First-principles data

We ran LAK + Landauer transport on O impurity atom in an interstitial site of the asymmetric 33.6° Σ33 (-2 -13 5)/(-3 -3 2) GB in bcc Mo (site ranked 1 of 90 by stability with a machine-learned interatomic potential (1 = most stable), 0.72 solute atoms/nm²) (remark: the same calculation in r2SCAN missed its lab check on pure metals' clean boundaries) and found that its solute contribution to the specific grain boundary resistance is 0.037 fΩ m², its RA is 0.923 fΩ m², its mean probability of electron backscattering into the (-2 -13 5) grain for incidence from that grain is 52.2 %, its mean probability of electron backscattering into the (-3 -3 2) grain for incidence from that grain is 51.7 % and its Landauer conductance per unit area is 0.5631 ×10¹⁵ S/m².